With r²SCAN, we obtain for Zr4CuAl in P4/mmm a volume of 20.0 Å³ per atom.
Calculations on C22H17N in C2 (at 2 GPa) with rVV10 yield a theoretical smallest direct gap of 2.626 eV.